Computed values

Compound; Space group; Case; Functional; Calculated minimum direct energy gap [eV]
NaLiTe; Pnma; (010) face, t_film = 9.1 Å; rSCAN; 2.554